Simulation summary

According to r2SCAN+rVV10, triclinic C₁₆H₂₈Mg₃N₂O₂₄ in P1̄ has a mean Bader charge on nitrogen atoms of -1.40 e, a mean Bader charge on hydrogen atoms of 0.57 e, a mean Bader charge on magnesium atoms of 1.78 e, a mean Bader charge on carbon atoms of 0.80 e and a mean Bader charge on oxygen atoms of -1.30 e.

At the r2SCAN+U level, Cs2FeO4 in Pnma shows an electron effective mass of 6.50 m_0.

According to r²SCAN, orthorhombic AgTiSnS₄ in Imma has a nearest-neighbour Ti–S distance of 2.43 Å, a nearest-neighbour Ag–S distance of 2.49 Å and a nearest-neighbour Sn–S distance of 2.62 Å.

At the r2SCAN+rVV10 level, monoclinic La₃ScS₆ in P2₁/m shows a nearest-neighbour Sc–S distance of 2.53 Å and a nearest-neighbour La–S distance of 2.70 Å.

According to r²SCAN, hexagonal Y₃Zr₃IrTe₂ in P6̄2m has a Bader volume averaged over Y sites of 17.6 Å^3, a Bader volume averaged over Zr sites of 21.0 Å^3, a Bader volume averaged over Ir sites of 32.9 Å^3 and a Bader volume averaged over Te sites of 35.8 Å^3.

At the r2SCAN+rVV10 level, rhombohedral La₄Rh₂I in R3̄m shows an enthalpy of formation of -0.88 eV atom⁻¹.

According to r²SCAN, orthorhombic Al₁₀Ge₂O₁₉ in Cmc2₁ has a shear modulus μ of 77.5 GPa, an E-modulus of 200 GPa, a Poisson's ratio of 0.29, a crystallographic density Dx of 3.44 g/cc, an incompressibility K of 153 GPa and a universal anisotropy factor AU of 0.22.

At the r2SCAN+rVV10 level, orthorhombic Ba₆Bi₃O in Cmc2₁ shows a mean Bader charge on barium atoms of 1.23 e, a mean Bader charge on bismuth atoms of -1.97 e and a mean Bader charge on oxygen atoms of -1.48 e.

At the r²SCAN level, tetragonal SrFeRhSi₂ in I4̄m2 shows a Sr 4d partial density of states at the Fermi level per eV per Sr atom of 0.25, a Fe 3d partial density of states at the Fermi level per eV per Fe atom of 0.84, a Rh 4d partial density of states at the Fermi level per eV per Rh atom of 0.27 and a Si 3p partial density of states at the Fermi level per eV per Si atom of 0.20.

At the r²SCAN level, YCoC2 in Cmcm shows a mean Bader charge on yttrium atoms of 1.80 e, a mean Bader charge on cobalt atoms of 0.18 e and a mean Bader charge on carbon atoms of -0.99 e.

At the r²SCAN level, CaNiIn6 in P4/mmm shows an unscreened plasma frequency of 5.06 eV, a vF,rms of 8.50 ×10⁵ m/s, a ρ0 × λ of 17.5 ×10⁻¹⁶ Ω m², a smallest intraband plasma frequency of 4.87 eV, a plasma frequency along the direction where it is highest of 5.16 eV and a ρλ along the most favorable axis of 16.9 ×10⁻¹⁶ Ω m².

According to r2SCAN+rVV10, Rb5Te2Br2 in Cmce has a number of electrons in occupied 4p states per Br atom of 5.8 and a VBM-referenced center of mass of the occupied Br 4p partial DOS of -3.46 eV.

At the r²SCAN level, orthorhombic LiNb₃Cl₈ in Cmce shows an electron effective mass along [100] of 14 m_0, an effective electron mass in the c direction of 21 m_0 and an electron effective mass along the b axis of 28 m_0.

At the r²SCAN level, tetragonal BaMnCoP₂ in I4̄m2 shows a computed band gap Eg of 0.00 eV.

According to r2SCAN+rVV10, orthorhombic NaLa₂CuS₄ in Cmcm has an electron density-of-states effective mass of 1.1 m_0, a Nc at 300 K of 3.1e+19 cm^-3, a gap to the next-higher conduction band of 0.00 eV, an effective hole mass of 1.4 m_0, a valence band DOS mass of 3.2 m_0 and a Nv at 300 K of 1.4e+20 cm^-3.

According to r2SCAN+rVV10, Ba3Pd2As2 in Immm has a density of states at the Fermi level of 0.33 per eV per atom.

According to r2SCAN+rVV10, ErHBrCl in P-3m1 has an electron density-of-states effective mass of 4.4 m_0, a Nc at 300 K of 2.3e+20 cm^-3, a gap to the next-higher conduction band of 0.03 eV, an effective hole mass of 1.6 m_0, a valence band DOS mass of 2.3 m_0 and a Nv at 300 K of 8.7e+19 cm^-3.

At the r2SCAN+rVV10 level, orthorhombic C₄H₅N₂SCl in Cmcm shows a valence-band separation Ev1 − Ev2 of 0.00 eV.

At the r2SCAN+rVV10 level, CoTeSe2 in P21/m shows a lightness (L*) of 74, an a* value of -1, a CIELAB yellow-blue coordinate b* of 1 and a C* value in CIELAB color space of 1.

According to r²SCAN, monoclinic Sc₈CoCu₂ in C2/m has an average spin moment per Co atom including induced moments of 0.79 μB.

At the r²SCAN level, cubic FeRuPtAl in F4̄3m shows a magnitude of the Fe spin magnetic moment with spin-orbit coupling of 3.36 μB, a magnitude of the Ru spin magnetic moment with spin-orbit coupling of 0.91 μB, a magnitude of the Pt spin magnetic moment with spin-orbit coupling of 0.30 μB and a net spin magnetic moment including spin–orbit interaction of 4.53 μB per formula unit.

According to r2SCAN+rVV10, trigonal Rb₂PbSnBi₂ in P3m1 has a mean Bader charge on rubidium atoms of 0.72 e, a mean Bader charge on lead atoms of -0.13 e, a mean Bader charge on tin atoms of -0.09 e and a mean Bader charge on bismuth atoms of -0.61 e.

At the r²SCAN level, tetragonal SrYZn₂ in P4/mmm shows a mean Bader charge on strontium atoms of 1.21 e, a mean Bader charge on yttrium atoms of 1.47 e and a mean Bader charge on zinc atoms of -1.34 e.

According to r²SCAN, Ba2Ag12Sb7 in P-3 has a Ba 5d partial density of states at the Fermi level per eV per Ba atom of 0.24, an Ag 4d partial density of states at the Fermi level per eV per Ag atom of 0.084, a Sb 5s partial density of states at the Fermi level per eV per Sb atom of 0.027 and a Sb 5p partial density of states at the Fermi level per eV per Sb atom of 0.67.